Nb2WVO8 (niobium tungsten vanadium oxide) (Pmmm) was studied in LDA (VWN), where its density of states within about 0.4 eV of the Fermi level equals 0.523 states/eV per atom, its spin polarisation near the Fermi level equals 21.64 % and its largest spin moment on one atom equals 1.522 μB.